We ran r2SCAN on Co substituting for Al at the Σ7 (321)[-111] symmetric tilt grain boundary in CsCl-type RuAl (substituting for Al 1.3 Å from the boundary plane, one solute atom per 1.00 nm²) (remark: not checked against measurements) and found that its segregation energy relative to a substitutional site in bulk RuAl (negative = favorable segregation) is -0.15 eV.